Simulation summary

According to PET-OMat-S (machine-learned potential), the (11-20) surface of InAlAsSb (R3m) (6.6 Å film) has a γ_surf of 0.51 J m-2.